{"compound": "MnTcCl6", "space_group": "C2, monoclinic", "method": "r2SCAN+U+rVV10", "valence-band density-of-states effective mass [mₑ]": 16, "effective valence band density of states (300 K) [cm⁻³]": 1.7e+21, "VB1–VB2 splitting in the spin channel of the VBM [eV]": 0.01}